Calculated properties

PtCo2(110) (#139) (9.3 Å thick layer) was studied in r²SCAN, where its surface energy per unit area equals 2.21 J m⁻². Within r²SCAN, Nb9TaC5 (#156) is found to have a lattice parameter along the a axis of 3.131 angstrom and a cell length c of 24.90 angstrom. Within r²SCAN+D3(BJ)-ATM, Ti substituting for Zr (TiZr) in ZrY3O (#166) (on 1 of 7 sublattice sites) is found to have a near-Fermi-level density of states (DOS, window half-width ≈ 0.4 eV) of 0.900 states/eV per atom, a spin polarisation in the vicinity of the Fermi level of -11.87 %, a total spin magnetic moment of the cell of 9.493 Bohr magnetons and a maximum spin magnetic moment on a single atom of 2.321 Bohr magnetons. Within r²SCAN, a neutral O vacancy (VO) in ScAcTeO6 (#149) (cell size N_atoms = 27) is found to have a calculated widest band gap in the vicinity of the Fermi level of 2.858 eV and a calculated HOMO-LUMO energy gap ΔEHL of 2.858 eV. Within r²SCAN-L, Sn substituting for Al (next to 6 Al, 3 Ta and 3 Zr) in Zr3Ta3Al2C4 (P3m1) (1 in 6) is found to have a near-Fermi-level density of states (DOS, window half-width ≈ 0.4 eV) of 0.315 states/eV per atom. VBaAs2O8(100) (#12) (8.2 Å thick layer) was studied in vdW-DF2, where its calculated energy gap equals 0.35 eV. Within GGA-PBEsol, Fe substituting for Pd (FePd) (11-fold site) in Pd2Si (#157) (on 1 of 18 sublattice sites) is found to have a lattice parameter along the a axis of 6.436 angstrom, a cell length c of 3.463 angstrom, a mean distance between the dopant and its 11 nearest neighbours of 2.705 angstrom and a ΔV/V (per-atom volumes) of -0.516 %. Within HSE06, S substituting for O (next to 1 Hf, 2 La and 1 Sr) in SrLa2HfO6 (R3) (1 in 18) is found to have a lattice parameter along the a axis of 6.065 angstrom, a cell length c of 15.43 angstrom, a mean distance between the dopant and its 4 nearest neighbours of 2.748 angstrom and a ΔV/V (per-atom volumes) of 2.792 %.